[DFT-PBEsol] HfNb2N3 (I4/mmm, No. 139), +0.5% (110) biaxial strain: average volume per atom = 11.0 A^3/atom